Computed values

1. MoReSn2S8 (space group Pmm2), +1% uniaxial strain along [001]: rev-vdW-DF2 density of states within about 0.4 eV of the Fermi level 0.348 states/eV per atom, energy relative to the unstrained cell 0.718 meV/atom, uniaxial stress, positive in tension 1.118 GPa
2. NiAs-type manganese antimonide, without spin polarization: MS2 density of states within about 0.4 eV of the Fermi level 0.881 states/eV per atom
3. Ag4 In6 Rb1 (space group P-6m2), under 2 GPa: DFT (LDA) density of states within about 0.4 eV of the Fermi level 0.322 states/eV per atom
4. Ni4 Pt1 Ru1 Si6 (space group I-42m): DFT (LDA) density of states within about 0.4 eV of the Fermi level 0.477 states/eV per atom
5. Al4 C4 Hf1 (space group P-3m1): RPBE density of states within about 0.4 eV of the Fermi level 0.111 states/eV per atom
6. Fe2 Si1 Sn1 (space group P-6m2), under 9 GPa: DFT (r2SCAN) density of states within about 0.4 eV of the Fermi level 0.601 states/eV per atom, spin polarisation near the Fermi level -21.24 %, largest spin moment on one atom 1.896 μB
7. FeSb3 (space group Im-3): DFT-PBE density of states within about 0.4 eV of the Fermi level 0.736 states/eV per atom, spin polarisation near the Fermi level -68.89 %, largest spin moment on one atom 1.006 μB
8. Re2 S7 Se1 Sn2 (space group P3m1): DFT (r2SCAN) density of states within about 0.4 eV of the Fermi level 0.349 states/eV per atom
9. MnCoS (space group P42/mmc): DFT-PBEsol density of states within about 0.4 eV of the Fermi level 0.792 states/eV per atom, spin polarisation near the Fermi level 15.54 %, largest spin moment on one atom 3.266 μB, energy relative to the F-43m order 128.3 meV/atom
10. Hg1 Pd2 Se3 (space group P-3m1): DFT-PBE density of states within about 0.4 eV of the Fermi level 0.239 states/eV per atom
11. Hf2 Nb1 S8 Zr1 (space group P-3m1), -3% equibiaxial strain in (0001), other strain components zero: DFT-PBE density of states within about 0.4 eV of the Fermi level 0.198 states/eV per atom
12. Nb1 Si8 Ti2 V1 (space group C222), shear strain of +4.5% between the [010] and [100] directions: DFT-PBE density of states within about 0.4 eV of the Fermi level 0.317 states/eV per atom
13. Fe3CoPt4Ag4 (space group Pmm2), on the lattice of Fe3CoPt4Ni4: DFT-PBE density of states within about 0.4 eV of the Fermi level 0.824 states/eV per atom, spin polarisation near the Fermi level -58.33 %, largest spin moment on one atom 2.918 μB
14. F2 Li2 Nb1 P2 Ta1 (space group P-6m2): DFT-PBEsol density of states within about 0.4 eV of the Fermi level 0.435 states/eV per atom
15. Co1 Pd1 Si4 (space group R-3m), with the lattice vectors of CoNiSi4: DFT-PBE density of states within about 0.4 eV of the Fermi level 0.185 states/eV per atom
16. S8 Ta1 Ti2 V1 (space group Cmm2), (100) plane strained biaxially by +1.5%: DFT-PBEsol density of states within about 0.4 eV of the Fermi level 0.472 states/eV per atom, spin polarisation near the Fermi level 35.56 %, largest spin moment on one atom 1.027 μB, energy relative to the unstrained cell 5.319 meV/atom, mean in-plane stress, positive in tension 3.077 GPa
17. Ir1 O8 Ru3 (space group Cmmm), (010) plane strained biaxially by +1%: LAK density of states within about 0.4 eV of the Fermi level 0.490 states/eV per atom, energy relative to the unstrained cell 4.121 meV/atom, mean in-plane stress, positive in tension 6.298 GPa
18. Al6 Cu2 Mo2 Ta1 (space group Cm): BLYP density of states within about 0.4 eV of the Fermi level 0.478 states/eV per atom
19. delta-molybdenum mononitride (space group P6_3mc), +1.2% [0001] uniaxial strain: DFT-PBEsol density of states within about 0.4 eV of the Fermi level 0.416 states/eV per atom, energy relative to the unstrained cell 2.647 meV/atom, uniaxial stress, positive in tension 7.654 GPa
20. C7 Ge5 (space group P3m1), under 1 GPa: rVV10 density of states within about 0.4 eV of the Fermi level 0.147 states/eV per atom
21. B4 Co3 Ni5 (space group Amm2), (001) plane strained biaxially by -2%: DFT-PBE density of states within about 0.4 eV of the Fermi level 0.870 states/eV per atom, spin polarisation near the Fermi level -23.98 %, largest spin moment on one atom 0.777 μB, energy relative to the unstrained cell 10.37 meV/atom, mean in-plane stress, positive in tension -9.428 GPa
22. Al7 Mo1 Pt3 W1 (space group P312): DFT (r2SCAN) density of states within about 0.4 eV of the Fermi level 0.406 states/eV per atom
23. Mo3 S5 Ta1 Te3 (space group Pm), +2.4% [100] uniaxial strain: r²SCAN+D3(BJ) density of states within about 0.4 eV of the Fermi level 0.278 states/eV per atom
24. S8 Sn2 V1 W1 (space group C2/m), +1.5% [010] uniaxial strain: DFT (r2SCAN) density of states within about 0.4 eV of the Fermi level 0.482 states/eV per atom, energy relative to the unstrained cell 0.647 meV/atom, uniaxial stress, positive in tension 0.637 GPa